Simulation summary

LAK on r2SCAN geometries run on amorphous Ga-Zn-O with Ga:Zn = 1:2, Ga atom (bonded to 4 O; 3.79 Å from the defect) at an O vacancy (charge +2; the missing O was bonded to 1 Ga and 2 Zn; nearest metals Zn at 1.7 Å, Ga at 2.6 Å, Zn at 3.1 Å, Zn at 3.2 Å and Ga at 3.3 Å) (remark: such values missed their lab check; a learned potential made the glass) finished: C_Q(⁷¹Ga) = -9.1 MHz
LAK on r2SCAN geometries run on amorphous In-Ga-O with In:Ga = 3:1, Ga atom (bonded to 4 O; 3.53 Å from the defect) at an O vacancy (charge 0; the missing O was bonded to 2 In and 1 Ga; nearest metals In at 1.6 Å, Ga at 1.6 Å, In at 2.3 Å, In at 3.2 Å and Ga at 3.5 Å) (remark: such values missed their lab check; a learned potential made the glass; the sign means little, as η is near 1) finished: C_Q(⁷¹Ga) = 10.6 MHz